Calculated properties

1. bare Ir(111), band of the antisymmetric Ru-C stretch of CH bonded to two C and Ru (mixed with the skeletal bend at CH bonded to two C and Ru; the higher in wavenumber of 2 such; 3 modes per cell) at the reacting site after the step Ru(EtCp)2 → C14H17Ru* + H* (Ru(EtCp)2 dissociates at a C-H bond of an ethyl's CH3), 1.0 nm² cell: r2SCAN+rVV10 (remark: the product may have lower forms) mean length of the stretching bonds 2.181 Å, Cartesian force constant between the bond's two atoms (along the bond) 6.3 eV/Å², share of the named motion in the band 40 %
2. hydroxylated α-cristobalite SiO2(101) (single silanols, 4.9 OH/nm²), band of the O-H stretch of OH bonded to Al (2 modes per cell) at the reacting site before the step Al-O-H* + HfCl4 → Al-O-HfCl3* + HCl (earlier: AlMe3 monomer binds at O-H and loses Me as CH4, then H2O replaces the grafted group's Me with OH, releasing CH4 (twice)), 1.6 nm² per periodic cell: DFT-PBEsol mean length of the stretching bonds 0.967 Å
3. Si(100)-(2×1), with one H on each dimer atom, band of the symmetric C-H stretch of CH3 bonded to N (2 modes per cell) at the reacting site after the step Si-H* + Mo(NtBu)2(NMe2)2 → Si-Mo(NtBu)2(NMe2)* + HNMe2, 1.2 nm² cell: DFT-PBEsol (remark: the product may have lower forms) mean length of the stretching bonds 1.110 Å
4. bare (111)-oriented Rh, band of the C-C stretch of CH bonded to two C and Ru (the higher in wavenumber of 2 such; 2 modes per cell) at the reacting site after the step RuCp2 → Ru(C5H5)* + C5H5*, 1.0 nm² per periodic cell: r2SCAN+rVV10 (remark: the product may have lower forms) mean length of the stretching bonds 1.426 Å, Cartesian force constant between the bond's two atoms (along the bond) 28.0 eV/Å²